KMnNaO10Si4 [P-1]
functional: r2SCAN+U
C44: 31.6 GPa
C55: 29.4 GPa
C66: 30.5 GPa
C14: -1.6 GPa
C15: 4.1 GPa
C16: -10.5 GPa

H6RuYb2 [Fm-3m]
functional: r²SCAN
C11: 141 GPa
C12: 34.3 GPa
C44: 40.8 GPa

CoZn5 [Cmmm]
functional: r²SCAN
C11: 141 GPa
C12: 106 GPa
C13: 110 GPa
C22: 144 GPa
C23: 73.2 GPa
C33: 151 GPa

AlAu4Y2Zn3 [P-4m2]
functional: r²SCAN
remark: elastically unstable
C11: 101 GPa
C12: 115 GPa
C13: 98.8 GPa
C33: 144 GPa
C44: 33.9 GPa
C66: 28.9 GPa

Ti3InN [Cmcm]
functional: r²SCAN
C44: 85.1 GPa
C55: 95.7 GPa
C66: 88.5 GPa

phenakite-type BeF4Li2
functional: r²SCAN
C11: 76.5 GPa
C12: 45.1 GPa
C13: 35.2 GPa
C33: 104 GPa
C44: 16.7 GPa
C14: 0.6 GPa

AlAsZr2 [Amm2]
functional: r²SCAN
C11: 204 GPa
C12: 114 GPa
C13: 64.4 GPa
C22: 192 GPa
C23: 58.7 GPa
C33: 280 GPa

C22H18CoN2O10 [P-1]
functional: r2SCAN+rVV10
C11: 32.6 GPa
C12: 22.6 GPa
C13: 22.3 GPa
C22: 80.5 GPa
C23: 56.7 GPa
C33: 107 GPa